Computed values

[r²SCAN] Ba2CuTcO5 (Pmmm, #47): calculated density = 6.74 g/cm3, energy relative to competing phases = 60 meV per atom, cohesive energy = 5.29 eV per atom, electronic DOS g(E_F) = 0.12 per eV per atom
[r²SCAN+D4] HfN2 (P6_3/mmc, #194): calculated density = 8.53 g/cm3, energy relative to competing phases = 745 meV per atom
[r²SCAN] PrAgBi2 (P4/nmm, #129): calculated density = 9.93 g/cm3, energy relative to competing phases = -10 meV per atom, electronic DOS g(E_F) = 0.33 per eV per atom
[PBE] TlI-type SnS: calculated density = 4.99 g/cm3, energy relative to competing phases = 17 meV per atom, cohesive energy = 3.55 eV per atom [measured: SnS (Pnma): cohesive energy 3.53 eV per atom (heats of formation); SnS (orthorhombic, Pnma): density 5.08 g/cm³]
[PBE] Na3CuMn2S4 (I-42m, #121): calculated density = 2.71 g/cm3, energy relative to competing phases = 113 meV per atom, cohesive energy = 3.41 eV per atom
[r²SCAN] RbTl2AlF6 (Fm-3m): calculated density = 6.08 g/cm3, cohesive energy = 4.31 eV per atom
[r²SCAN] matlockite PbClF: calculated density = 7.07 g/cm3 [measured: density 7.05 g/cm³ (matlockite)]
[r²SCAN+rVV10] TiMnAs (P-62m): calculated density = 6.78 g/cm3, energy relative to competing phases = 25 meV per atom, cohesive energy = 4.58 eV per atom
[r²SCAN] CaB2O4 (Imm2, #44), spin polarisation off: calculated density = 3.26 g/cm3, cohesive energy = 6.58 eV per atom [measured: CaB2O4 (calciborite, Pccn): density 2.89 g/cm³ (calculated from X-ray cell)]
[PBE] WC-type CrC (P-6m2, #187), spin polarisation off: calculated density = 6.42 g/cm3, cohesive energy = 6.02 eV per atom, electronic DOS g(E_F) = 0.33 per eV per atom
[PBEsol] Rb2Pb2S3 (I213): calculated density = 4.50 g/cm3
[r²SCAN+U] AgTiF6 (P-1, #2): calculated density = 4.03 g/cm3, energy relative to competing phases = -7 meV per atom
[r²SCAN] RbNb2O4 (Cmm2, #35): calculated density = 5.22 g/cm3, cohesive energy = 6.14 eV per atom, electronic DOS g(E_F) = 0.335 per eV per atom
[r²SCAN] NaZnN (P6_3/mmc, #194): calculated density = 4.20 g/cm3, cohesive energy = 2.55 eV per atom, electronic DOS g(E_F) = 0.005 per eV per atom
[r²SCAN+rVV10] NaSrBi6 (Fm-3m, #225): calculated density = 9.24 g/cm3, energy relative to competing phases = 57 meV per atom, cohesive energy = 2.61 eV per atom, electronic DOS g(E_F) = 0.52 per eV per atom
[r²SCAN] Np2Zn17 (R-3m, #166): calculated density = 8.80 g/cm3, energy relative to competing phases = -43 meV per atom, cohesive energy = 2.00 eV per atom, electronic DOS g(E_F) = 0.26 per eV per atom
[r²SCAN] CoGeF8 (Imm2, #44): calculated density = 4.10 g/cm3, cohesive energy = 3.70 eV per atom
[PBE] defect chalcopyrite HgIn2Te4: calculated density = 5.99 g/cm3, energy relative to competing phases = -22 meV per atom, cohesive energy = 2.37 eV per atom [measured: density 6.3 g/cm³ (defect chalcopyrite, structure assignment marked uncertain)]
[r²SCAN] BaCaBe4P4 (Cmmm, #65): calculated density = 3.30 g/cm3, energy relative to competing phases = 52 meV per atom, cohesive energy = 4.09 eV per atom
[PBE] Ti5Nb7Sn4 (P2): calculated density = 7.66 g/cm3, energy relative to competing phases = 2 meV per atom, cohesive energy = 5.72 eV per atom, electronic DOS g(E_F) = 1.61 per eV per atom
[PBE] ScTaAlC (P6_3mc, #186): calculated density = 7.01 g/cm3, energy relative to competing phases = 12 meV per atom, cohesive energy = 6.46 eV per atom, electronic DOS g(E_F) = 0.29 per eV per atom
[PBE] SnO (I4_1/a, #88): calculated density = 5.05 g/cm3, energy relative to competing phases = 8 meV per atom, cohesive energy = 4.40 eV per atom [measured: SnO (tP4, P4/nmm): density 6.45 g/cm³; SnO (tetragonal, P4/nmm): cohesive energy 4.3188 eV per atom (0 K)]
[r²SCAN] LaPtSi2 (Immm, #71): calculated density = 8.26 g/cm3, energy relative to competing phases = 91 meV per atom, cohesive energy = 5.75 eV per atom, electronic DOS g(E_F) = 0.28 per eV per atom
[r²SCAN+rVV10] KMoO2(AsO4) (C2/c, #15): calculated density = 3.83 g/cm3, energy relative to competing phases = 50 meV per atom, cohesive energy = 4.88 eV per atom